DFT results

Task: estimate the DFT-HSE06 result for AgHg2GaTe4 (I-42m) (-2.25% biaxial strain in the (001) plane).
Answer: computed E$_{g}$^dir 0.532 eV, strain energy 5.042 meV per atom and average in-plane stress (tensile positive) -1.089 GPa

Task: estimate the r2SCAN+rVV10 result for S$_{7}$Sb$_{2}$ (P$\bar{1}$).
Answer: computed E$_{g}$^dir 1.370 eV